Calculated properties

formula  system  method  remark  result
near-interface V_O in a HfO2/SiO2/Si(001) heterostructure  2.6 Å into the amorphous SiO2 from interface 1, the upper (001) face of Si against SiO2, total charge 0, reaction: among the atoms of Si-Si + HF, a step that breaks F-H and forms Hf-O, O-Hf, Si-H and Si-F  r2SCAN+rVV10  one path at one site in one model; the reactants have a lower arrangement; not checked against measurements  initial-state energy on the reaction path, measured from the bare neutral site and isolated HF 0.04 eV
regular network Zn-O bond near the interface of a-InGaZn4O7 with an a-HfO2 overlayer  1.9 Å into the amorphous InGaZn4O7 from interface 2, total charge 0, reaction: among the atoms of Zn-O + HF, a step that breaks Zn-O, Zn-F, O-Hf, Hf-O and O-H and forms Zn-F, O-Hf, O-H and Hf-O  DFT (r2SCAN)  one path at one site in one model; may include a change elsewhere in the stack; an end point may not be fully relaxed; not checked against measurements  initial-state energy on the reaction path, measured from the bare neutral site and isolated HF -1.23 eV; EFS − E(site⁰) − E(HF, gas) -0.83 eV
regular silicon-silicon bond near the interface of SiO2 on Si0.5Ge0.5(001) biaxially strained to match silicon  1.6 Å into the Si0.5Ge0.5 from interface 1, total charge 0, reaction: Si-Si + HF → Si-F + H-Si  r2SCAN+rVV10  one path at one site in one model; not checked against measurements  initial-state energy on the reaction path, measured from the bare neutral site and isolated HF -0.50 eV; energy at the top of the minimum-energy path relative to the unreacted neutral site and isolated HF 1.38 eV
O vacancy in the vicinity of the a-InGaZnO4/a-SiO2 interface  5.9 Å into the amorphous SiO2 from interface 2, total charge 0, reaction: Si-Si + HF → Si-F + H-Si  DFT (r2SCAN)  one path at one site in one model; may include a change elsewhere in the stack; the reactants have a lower arrangement; not checked against measurements  initial-state energy on the reaction path, measured from the bare neutral site and isolated HF -0.26 eV
an O vacancy near the interface of HfO2/SiO2 on Si0.75Ge0.25(001) strained to Si  0.3 Å into the Si0.75Ge0.25 from interface 1, the upper (001) face of Si0.75Ge0.25 against SiO2, total charge 0, reaction: Si-Si + HF → Si-F + H-Si  HISS  one path at one site in one model; not checked against measurements  initial-state energy on the reaction path, measured from the bare neutral site and isolated HF 0.32 eV; energy at the top of the minimum-energy path relative to the unreacted neutral site and isolated HF 1.73 eV; EFS − E(site⁰) − E(HF, gas) -0.18 eV
regular network Ga-O bond near the interface of a-InGaZnO4 with an a-Al2O3 overlayer  2.3 Å into the amorphous InGaZnO4 from interface 1, total charge 0, reaction: among the atoms of Ga-O + HF, a step that breaks Ga-O and O-H and forms O-H  DFT (r2SCAN)  one path at one site in one model; not checked against measurements  initial-state energy on the reaction path, measured from the bare neutral site and isolated HF -0.35 eV; EFS − E(site⁰) − E(HF, gas) -0.51 eV
O vacancy adjacent to the Si(001)/SiO2 interface in model 2  1.4 Å into the Si from interface 1, total charge 0, reaction: Si-Si + HF → Si-F + H-Si  hybrid DFT (HSE06)  one path at one site in one model; may include a change elsewhere in the stack; not checked against measurements  initial-state energy on the reaction path, measured from the bare neutral site and isolated HF -0.09 eV; energy at the top of the minimum-energy path relative to the unreacted neutral site and isolated HF 1.52 eV; EFS − E(site⁰) − E(HF, gas) -0.38 eV
regular Al-O bond near the interface of Al2O3 on Ga-terminated GaAs(001)  1.2 Å into the amorphous Al2O3 from interface 1, the upper cation-terminated (001) face of GaAs against Al2O3, total charge 0, reaction: Al-O + HF → Al-F + H-O  HISS  one path at one site in one model; the bonds that change differ from those named; may include a change elsewhere in the stack; the start is hardly a minimum; not checked against measurements  initial-state energy on the reaction path, measured from the bare neutral site and isolated HF 0.81 eV